Simulation summary

| crystal | symmetry | case | theory | remark | result | expt. |
|---|---|---|---|---|---|---|
| TiTaCo₂ intermetallic | P4/mmm | - | WC | - | density of states N(E) averaged over approximately EF ± 0.2 eV 0.858 states/eV per atom; mean magnitude of the group velocity on the Fermi surface 2.732 10⁵ m/s | - |
| BN (boron nitride) | P6̄m2 | - | rev-vdW-DF2 | - | density of states N(E) averaged over approximately EF ± 0.2 eV 0.219 states/eV per atom; mean magnitude of the group velocity on the Fermi surface 8.601 10⁵ m/s; E − E(P63/mmc) 2533 meV/atom | - |
| TiSeTe | P6̄m2 | +1.5% (0001) biaxial strain | rev-vdW-DF2 | - | density of states N(E) averaged over approximately EF ± 0.2 eV 0.591 states/eV per atom; energy difference ΔE with respect to the unstrained lattice 3.029 meV/atom; ⟨σ∥⟩ (tension positive) 1.427 GPa | - |
| barium aluminum tantalum selenide Ba₂AlTaSe₆ | P4/mmm | at 3 GPa | GGA-PBE | - | density of states N(E) averaged over approximately EF ± 0.2 eV 0.212 states/eV per atom | - |
| antiperovskite Mn₃GaC | - | - | GGA-PBEsol | - | density of states N(E) averaged over approximately EF ± 0.2 eV 0.744 states/eV per atom; spin polarisation near the Fermi level -38.90 %; largest local spin magnetic moment μ_spin 1.349 μB | ordered moment = 1.8 μB (cubic, for Mn, 4.2 K) |
| GaSbPAs | R3m | on the lattice of GaAlPAs | PBEsol+D3(BJ) | - | density of states N(E) averaged over approximately EF ± 0.2 eV 0.495 states/eV per atom; mean magnitude of the group velocity on the Fermi surface 7.609 10⁵ m/s | - |
| delafossite PdCoO2 | R-3m | at 6 GPa | GGA-PBE | - | density of states N(E) averaged over approximately EF ± 0.2 eV 0.181 states/eV per atom; mean magnitude of the group velocity on the Fermi surface 4.689 10⁵ m/s | - |
| ordered Ta₀.₅Nb₀.₅C | P3m1 | in the unit cell of TaNbN₂ | WC | - | density of states N(E) averaged over approximately EF ± 0.2 eV 0.648 states/eV per atom; mean magnitude of the group velocity on the Fermi surface 4.201 10⁵ m/s | - |
| gold silicide Au₃Si | Fm3̄m | - | r²SCAN | - | density of states N(E) averaged over approximately EF ± 0.2 eV 0.175 states/eV per atom; mean magnitude of the group velocity on the Fermi surface 12.10 10⁵ m/s | - |
| Zr₂V₃W₄Mo intermetallic | Cmm2 | +3% axial strain in the [010] direction | r²SCAN | - | density of states N(E) averaged over approximately EF ± 0.2 eV 0.882 states/eV per atom; energy difference ΔE with respect to the unstrained lattice 9.260 meV/atom; uniaxial stress (tension positive) 6.593 GPa | - |
| niobium chromium aluminum carbide NbCrAlC | P6̄m2 | +1.6% (112̄0) biaxial strain | optB88-vdW | - | density of states N(E) averaged over approximately EF ± 0.2 eV 0.735 states/eV per atom; energy difference ΔE with respect to the unstrained lattice 7.027 meV/atom; ⟨σ∥⟩ (tension positive) 5.284 GPa | - |
| rock-salt yttrium monosulfide | - | - | r²SCAN | - | density of states N(E) averaged over approximately EF ± 0.2 eV 0.445 states/eV per atom; mean magnitude of the group velocity on the Fermi surface 8.946 10⁵ m/s | - |
| purple plague (AuAl₂) | - | - | r²SCAN | - | density of states N(E) averaged over approximately EF ± 0.2 eV 0.294 states/eV per atom; mean magnitude of the group velocity on the Fermi surface 11.22 10⁵ m/s | - |
| tin zinc arsenide Sn₃Zn₃As₄ | P4̄2m | at 2 GPa | WC | doubtful | density of states N(E) averaged over approximately EF ± 0.2 eV 0.265 states/eV per atom | - |
| copper zirconium antimonide Cu₂ZrSb₂ | P3̄m1 | - | GGA-PBE | - | density of states N(E) averaged over approximately EF ± 0.2 eV 0.377 states/eV per atom | - |
| SrCaCu2O4 | P4/mmm | - | GGA-PBEsol | - | density of states N(E) averaged over approximately EF ± 0.2 eV 0.177 states/eV per atom | - |